Simulation summary

Within AM05, NaLi2BrI2 (space group I4/mmm) (remark: doubtful: it includes the strain energy of another functional's geometry) is found to have a mixing energy relative to Na3BrI2 and Li3BrI2 in the I4/mmm structure of 6.295 meV per atom.